Computed values

triclinic NbO5Ti2 (P1) by r2SCAN+U → theoretical bandgap energy 0.00 eV
monoclinic CoF7MnY (Cc) by r2SCAN+U → theoretical bandgap energy 3.62 eV